DFT results

With MS1, we obtain for Te_{Br} in H₄MnO₂Br₂ in C2/m (1 in 8) (remark: not the ground state) a calculated largest energy gap near the Fermi level of 1.601 eV and a calculated energy gap between occupied and unoccupied states of 0.069 eV.
With OFR2, we obtain for MoTa₃W₅ in Imm2 (remark: doubtful: it includes the strain energy of another functional's geometry) an energy of mixing ΔE_mix (reference states: W₅Mo₄ and W₅Ta₄, both in space group I4/mmm) of -37.90 meV/atom.
With HSE06 hybrid DFT, we obtain for the (11-20) surface of PbRuTeO6 in P312 (5.3 Å film) a calculated minimum direct band gap of 1.566 eV and a maximum spin magnetic moment on a single atom of 0.000 Bohr magnetons.
Calculations on Cr₃V in Cmcm with PET-OMat-S (machine-learned potential) yield a bulk modulus B_0 of 219 GPa.
With DFT-LDA, we obtain for AlTi₃N in Cmcm a calculated electronic band gap of 0.0 eV.
With HSE06 hybrid DFT, we obtain for Al_{Ni} in Ni₃Si (trinickel silicide) in P6₃/mmc (1 in 18) a substitution energy E_sub of -1.0 eV.
Calculations on Ir₃Cr in Pm-3m with PBEsol+DMFT yield a largest long-lived d-shell local moment in the paramagnetic state of 1.099 Bohr magnetons and a highest instantaneous on-site magnetic moment of the d electrons of 2.307 Bohr magnetons.
With r2SCAN meta-GGA, we obtain for Ga_{Au} in Au₂YMg₂ in I4/mmm (1 in 10) a length of lattice vector a of 4.099 Å, a lattice constant c of 12.69 Å, a ⟨d⟩ from the doped site to its 5 NNs of 2.732 Å and a change in average atomic volume of -0.028 %.
With HISS, we obtain for SrPtGe in P213 a calculated electronic band gap of 0.0 eV.
Calculations on Sc₄GeS₃ in I4/mmm with DFT (PBEsol) (remark: without LO-TO splitting) yield a top zone-centre optical mode of 320 cm⁻¹.
Calculations on Si_{Ge} (site 1 of 2) in TiZrGe₂O₈ in P2 (1 in 4) with HSE06 hybrid DFT (remark: doubtful: it includes the strain energy of another functional's geometry) yield a substitution energy E_sub of -3.0 eV.
Calculations on Ti substituting for Nb (site 4 of 4) in MgNb4O10 in P1 (1 in 8) with HSE06 hybrid DFT yield a calculated largest energy gap near the Fermi level of 2.823 eV and a calculated energy gap between occupied and unoccupied states of 0.000 eV.
Calculations on the (11-20) facet of AuLaAs in P6₃/mmc (4.4 Å film) with r2SCAN meta-GGA yield an E_vac − E_F of 4.0 eV.
With HSE12+SOC, we obtain for NbTaY₂N₄O₂ in Pm a cell volume per atom of 13 Å^3/atom.
Calculations on neutral Ni_{Pt} in Ni₄PtFe₃ in I4/mmm (32-atom cell, from the pure elements) with optB86b-vdW (remark: doubtful: it includes the strain energy of another functional's geometry) yield an energy of formation of 0.4 eV.
Calculations on the (110) surface of IrNi3CuAl5 in P4mm (4.1 Å film) with HSE06 hybrid DFT yield a calculated electronic band gap of 0.0 eV.
Calculations on the (010) facet of La₆SbBi₅ in C2/m (6.9 Å film) with DFT (PBEsol) yield a surface energy of 1.0 J/m^2.
With r2SCAN meta-GGA, we obtain for Ga₂AuTi in P4/mmm a density of states within about 0.4 eV of the Fermi energy of 0.451 states/eV per atom.
Calculations on Zr₆SiGe₅ in C2 with DFT-LDA yield a density of states within about 0.4 eV of the Fermi energy of 0.378 states/eV per atom.
With DFT-LDA, we obtain for the (10-10) facet of CoScGe in P-62m (16.5 Å film) (remark: doubtful: it includes the strain energy of another functional's geometry) a surface energy of 2.4 J/m^2.
Calculations on the (001) facet of Sr₈N₄O in F-43m (16.2 Å film) with HSE06 hybrid DFT (remark: doubtful: it includes the strain energy of another functional's geometry) yield a surface energy of 0.5 J/m^2.
With HSE06 hybrid DFT, we obtain for Bi_{Se} in PbSe₂ (lead diselenide) in Pa-3 (1 in 16) (remark: doubtful: it includes the strain energy of another functional's geometry) a substitution energy E_sub of 1.1 eV.
Calculations on ZnLaMg in P-62m with DFT (PBEsol) yield a lowest Γ-point phonon frequency excluding acoustic modes (imaginary reported as negative) of 73.38 cm⁻¹.
Calculations on neutral V_{Pb} (site 2 of 2) in Pb₄GeTe₅ in C2/m (30-atom cell) with r2SCAN meta-GGA yield a mean outward relaxation of the nearest neighbours around the defect of -0.011 Å and a max. displacement of host atoms of 0.341 Å.